Simulation summary

[DFT (r2SCAN)] Al2CS (space group P-4m2): averaged LO-phonon energy E_LO = 78 meV
[DFT (r2SCAN)] ε-Ti2N (space group P42/mnm): Drude plasma energy = 3.9 eV, RMS Fermi speed = 0.40 ×10⁶ m/s, total density of states at E_F (spin up + spin down) = 0.45 per eV per atom, EPC constant λ = 0.36, transport e-ph coupling strength (λ_tr) = 0.37, phonon energy ħω where cumulative λ_tr(ω) reaches λ_tr/2 = 32 meV
[HSE06 with spin–orbit coupling] sodium trithiophosphate (space group Cmc2_1), valence-band holes (remark: The holes are so heavy that they may hop rather than move in bands, which the calculation assumes): peak thermoelectric power factor per relaxation time at 300 K = 7.1 ×10¹⁰ W/(m K² s), peak thermoelectric power factor per relaxation time at 600 K = 9.1 ×10¹⁰ W/(m K² s), peak thermoelectric power factor per relaxation time at 900 K = 9.5 ×10¹⁰ W/(m K² s)
[r²SCAN with spin–orbit coupling] MgGa2TeO6 (space group C2/c), valence-band holes: thermopower at 600 K for a doping level of 1e+18 cm⁻³ = 814 uV/K, thermopower at 600 K for a doping level of 1e+19 cm⁻³ = 615 uV/K, thermopower at 600 K for a doping level of 1e+20 cm⁻³ = 417 uV/K, thermopower at 600 K for a doping level of 1e+21 cm⁻³ = 217 uV/K
[DFT (r2SCAN)] monoclinic Cu2SiS3 (space group Cc): pressure shift rate of the highest-frequency vibrational mode = 6.1 cm-1/GPa, Gruneisen parameter of the highest phonon mode = 0.97, smallest Gruneisen parameter of phonon modes at 50 cm-1 and above = 0.0, bulk modulus B = 89 GPa
[r²SCAN+U] MnCr2SnO6 (space group R3), at 600 K: grain-interior phonon thermal conductivity parallel to a at 100 nm grain size = 4.5 W/(m·K), lattice thermal conductivity along the b axis within a single 100 nm grain = 4.5 W/(m·K), lattice thermal conductivity κ_L of an individual 100 nm crystallite along the c axis = 4.3 W/(m·K)
[r²SCAN+U] potassium vanadyl phosphate (space group P2_12_12_1) (remark: without LO-TO splitting): top zone-centre optical mode = 1148 cm-1
[r²SCAN with spin–orbit coupling] ZnGa3ON3 (space group P1), valence-band holes: thermopower at 900 K for a doping level of 1e+18 cm⁻³ = 784 uV/K, thermopower at 900 K for a doping level of 1e+19 cm⁻³ = 585 uV/K, thermopower at 900 K for a doping level of 1e+20 cm⁻³ = 388 uV/K, thermopower at 900 K for a doping level of 1e+21 cm⁻³ = 202 uV/K
[r²SCAN+rVV10] ordered Ga0.75Al0.25Se (space group P6_3mc), at 600 K: median group velocity of heat-carrying phonons along the direction of highest thermal conductivity = 1.8 km s⁻¹, median relaxation time of heat-carrying phonons along the highest-κ direction = 19 ps
[DFT (r2SCAN)] In6AsO12 (space group R-3): mean on-site interatomic force constant (IFC) for In = 218 N/m, mean on-site interatomic force constant (IFC) for As = 314 N/m, mean on-site interatomic force constant (IFC) for O = 190 N/m
[DFT (r2SCAN)] Ba2Ag(BO3)2 (space group C2/m): first moment of the normalized silver partial phonon density of states = 148 cm-1, first moment of the normalized barium partial phonon density of states = 100 cm-1, first moment of the normalized boron partial phonon density of states = 868 cm-1, first moment of the normalized oxygen partial phonon density of states = 439 cm-1
[r²SCAN+rVV10] InP2S6 (space group R3): phonon cutoff frequency = 573 cm-1, mean vibrational frequency = 247 cm-1, first-moment Debye temperature = 473 K, widest gap in the phonon density of states = 109 cm-1, zero-point energy = 45.9 meV/atom, specific heat at constant volume at 298 K = 0.525 J/g·K
[HSE06 with spin–orbit coupling] plumboselite (Pb3O2(SeO3)) (space group Cmc21), holes: thermopower at 300 K for a doping level of 1e+18 cm⁻³ = 601 uV/K, thermopower at 300 K for a doping level of 1e+19 cm⁻³ = 404 uV/K, thermopower at 300 K for a doping level of 1e+20 cm⁻³ = 217 uV/K, thermopower at 300 K for a doping level of 1e+21 cm⁻³ = 80 uV/K
[r²SCAN with spin–orbit coupling] IrAl3 (space group P6_3/mmc) (remark: The undoped crystal's own electrons and holes change the coefficient by 10 μV/K or more up to 10²¹ per cm³ at 300 K, up to 10²¹ at 600 K and up to 10²¹ at 900 K, and the second set's often at heavier doping and lower temperature too. Those values, of which some even have their sign reversed, hang on the overlap, and on giving electrons and holes the same relaxation time. HSE06 gives these bands no gap): undoped electrical conductivity over relaxation time along the a axis at 300 K = 200 ×10¹⁸ per Ω m s, undoped electrical conductivity over relaxation time along the a axis at 600 K = 200 ×10¹⁸ per Ω m s, undoped electrical conductivity over relaxation time along the a axis at 900 K = 200 ×10¹⁸ per Ω m s, c-axis electrical conductivity per relaxation time σ/τ of the undoped material at 300 K = 250 ×10¹⁸ per Ω m s, c-axis electrical conductivity per relaxation time σ/τ of the undoped material at 600 K = 250 ×10¹⁸ per Ω m s, c-axis electrical conductivity per relaxation time σ/τ of the undoped material at 900 K = 240 ×10¹⁸ per Ω m s
[r²SCAN with spin–orbit coupling] LaBiOSe2 (space group P4/nmm), electron carriers (remark: The undoped crystal's own electrons and holes change the coefficient by 10 μV/K or more up to 10¹⁹ per cm³ at 600 K and up to 10¹⁹ at 900 K, and the second set's often at heavier doping and lower temperature too. Those values hang on the gap, and on giving electrons and holes the same relaxation time. r2SCAN usually makes a gap too narrow. HSE06 gives these bands a gap of 0.44 eV): peak relaxation-time-normalized power factor at 900 K with S at least 100 μV K⁻¹ in absolute value = 35 ×10¹⁰ W/(m K² s)
[r²SCAN with spin–orbit coupling] Al(OH)2Cl·2H2O (space group C2/c), valence-band holes (remark: The holes are so heavy that they may hop rather than move in bands, which the calculation assumes): thermopower at 600 K for a doping level of 1e+18 cm⁻³ = 828 uV/K, thermopower at 600 K for a doping level of 1e+19 cm⁻³ = 630 uV/K, thermopower at 600 K for a doping level of 1e+20 cm⁻³ = 431 uV/K, thermopower at 600 K for a doping level of 1e+21 cm⁻³ = 229 uV/K
[r²SCAN with spin–orbit coupling] Bi3ScS6 (space group R-3), electron carriers (remark: The undoped crystal's own electrons and holes change the coefficient by 10 μV/K or more up to 10¹⁸ per cm³ at 900 K, and the second set's often at heavier doping and lower temperature too. Those values hang on the gap, and on giving electrons and holes the same relaxation time. r2SCAN usually makes a gap too narrow. HSE06 gives these bands a gap of 1.78 eV): thermopower at 300 K for a doping level of 1e+18 cm⁻³ = -604 uV/K, thermopower at 300 K for a doping level of 1e+19 cm⁻³ = -406 uV/K, thermopower at 300 K for a doping level of 1e+20 cm⁻³ = -215 uV/K, thermopower at 300 K for a doping level of 1e+21 cm⁻³ = -45 uV/K
[r²SCAN+rVV10 and r²SCAN] ZnTe (space group P63mc): dimensionless Fröhlich coupling strength for electrons = 0.238, e⁻ polaron binding energy = 6.1 meV, m*_pol (electron) = 0.12 m₀, hole Fröhlich coupling constant = 0.497, hole polaron binding energy = 13 meV, polaron effective mass m_p* (holes) = 0.68 m₀
[DFT (r2SCAN)] indium arsenate (space group Pnma), at 600 K: grain-interior phonon thermal conductivity parallel to a at 100 nm grain size = 2.1 W/(m·K), lattice thermal conductivity along the b axis within a single 100 nm grain = 2.2 W/(m·K), lattice thermal conductivity κ_L of an individual 100 nm crystallite along the c axis = 1.8 W/(m·K)
[r²SCAN with spin–orbit coupling] Sn5O6 (space group P21/c), electrons: thermopower at 600 K for a doping level of 1e+18 cm⁻³ = -604 uV/K, thermopower at 600 K for a doping level of 1e+19 cm⁻³ = -406 uV/K, thermopower at 600 K for a doping level of 1e+20 cm⁻³ = -216 uV/K, thermopower at 600 K for a doping level of 1e+21 cm⁻³ = -72 uV/K
[r²SCAN+U and HSE06] Cr3W(PO4)6 (space group P1) (remark: signs depend on the cell's orientation): piezo coefficient d21 = 1.9 pC/N, piezo coefficient d22 = 2.3 pC/N, piezo coefficient d23 = -1.4 pC/N, piezo coefficient d24 = -0.9 pC/N, piezo coefficient d25 = 1.7 pC/N, piezo coefficient d26 = 1.2 pC/N
[r²SCAN with spin–orbit coupling] pyrite-type zinc diselenide (space group Pa-3) (remark: The undoped crystal's own electrons and holes change the coefficient by 10 μV/K or more up to 10¹⁸ per cm³ at 900 K, and the second set's often at heavier doping and lower temperature too. Those values hang on the gap, and on giving electrons and holes the same relaxation time. r2SCAN usually makes a gap too narrow. HSE06 gives these bands a gap of 1.64 eV): thermopower S (undoped, T = 600 K) = 110 uV/K, thermopower S (undoped, T = 900 K) = 144 uV/K
[r²SCAN with spin–orbit coupling] PbVO3Cl (space group Pnma), valence-band holes: peak thermoelectric power factor per relaxation time at 300 K = 16 ×10¹⁰ W/(m K² s), peak thermoelectric power factor per relaxation time at 600 K = 20 ×10¹⁰ W/(m K² s), peak thermoelectric power factor per relaxation time at 900 K = 21 ×10¹⁰ W/(m K² s)
[r²SCAN and r²SCAN+rVV10] Cu(NH3)2Br (space group C2/c): ε_inf = 3.25, ε_ion = 2.61, optical index n = 1.80, linear birefringence = 0.221, below-gap reflectance = 0.082, clamped-ion polarisability = 11.1 Å³ per formula unit